DFT results

Ba4ZnIn2 (No. 139); DFT-r2SCAN; lattice constant a: 8.483 Å; lattice constant c: 8.241 Å
RbGaSbH (P3m1), (11-20) surface, 10.9 Å film; HISS; ionization potential: 4.45 eV